PET-OMat-S (machine-learned potential) run on trigonal ordered In₀.₅Al₀.₅N(112̄0) surface (space group P3m1, no. 156), film thickness 9.9 Å finished: surface energy = 1.3 J/m²
r²SCAN run on triclinic Al₂TaNbN₄O₂ (space group P1, no. 1), neutral v_N (site 1 of 4), 30-site supercell, all Δμ = 0 relative to the elemental phases (remark: doubtful: it includes the strain energy of another functional's geometry) finished: formation energy = 4.5 eV
GGA-PBEsol run on monoclinic Te₁₁Se(001) surface (space group C2, no. 5), film thickness 11.8 Å finished: mean distance to the nearest neighbour = 2.940 Å, distance between the film's outermost nuclei = 9.343 Å, shortest distance between two atoms = 2.855 Å
r²SCAN run on Th8Cd3Cu (space group P422) finished: density = 10.89 g/cm³, mean distance to the nearest neighbour = 3.083 Å, mean distance from Cu to its 10 nearest neighbours = 3.139 Å, mean distance from Cd to its 10 nearest neighbours = 3.199 Å
PBE0@PBE run on ordered PbTe₀.₇₅Se₀.₂₅, two-dimensional crystal (remark: doubtful) finished: ionization energy = 5.0 eV
GGA-PBEsol run on monoclinic ordered PbSe₀.₈Te₀.₂ (space group C2/m, no. 12) finished: volume = 29 Å³ per atom
PET-OMAD-S (machine-learned potential) run on rhombohedral TiTaCN (space group R3m, no. 160), neutral v_Ta, 28-site supercell, all Δμ = 0 relative to the elemental phases finished: formation energy = 3.5 eV
GGA-PBEsol run on trigonal Ga₂AlP₂Sb (space group P3m1, no. 156), neutral v_Sb, 24-atom supercell finished: mean outward shift of the defect site's first shell of neighbours = -0.402 Å, largest shift of a host atom = 0.680 Å
DFT-LDA run on TiAl₂, (010)-cut slab, thickness ~12 Å, Si replacing the outermost Al atoms finished: work function = 4.2 eV
PET-MAD-S 1.6 (machine-learned potential) run on Si2GeC (space group Pm) finished: volume = 15 Å³ per atom
r2SCAN+D4 run on MgO (space group P42/mnm), (100) surface, 13.9 Å film finished: calculated band gap = 3.5 eV; vs measured: bulk MgO (Fm-3m): band gap 8.0 eV (probably optical gap)
GGA-PBEsol run on FeB-type TiSi (space group Pnma, no. 62), Bi_Si, x_Bi = 6.25% finished: density of states within about 0.4 eV of the Fermi level = 0.410 states/eV per atom
GGA-PBE run on MgCr2O4 (space group I41/amd), neutral Cr vacancy, 28-atom cell, from the pure elements finished: formation energy = 4.2 eV
DFT-LDA run on tetragonal SnO, two-dimensional crystal, 3 monolayers finished: cleavage energy = 0.5 J/m²
PET-OMat-S+D3(BJ) (machine-learned potential) run on orthorhombic HgSbS₂Cl (space group Pnma, no. 62) finished: formation energy = -0.5 eV per atom
r²SCAN run on BaLiAgGeSe4 (space group I-4), neutral Se-on-Ge antisite, 32-atom cell finished: calculated widest gap near the Fermi level = 1.221 eV, calculated gap between filled and empty levels = 1.221 eV